DFT results

formula	space group	theory	average volume per atom [A^3/atom]
WBaC$_{2}$	Pbca, #61	r2SCAN+rVV10	18.8